{"formula": "CH3CH2OH adsorbed on Ru(0001) precovered with 1.9 (MeCp) per nm²", "case": "1.59 nm² cell", "xc": "rev-vdW-DF2", "d(O_ads–Ru_surf), shortest [Å]": 2.37, "longest C–H bond in the adsorbed species [Å]": 1.11, "C-C bond length of the adsorbed species [Å]": 1.51, "C–O bond length in the adsorbate [Å]": 1.45, "O–H bond length in the adsorbate [Å]": 0.99}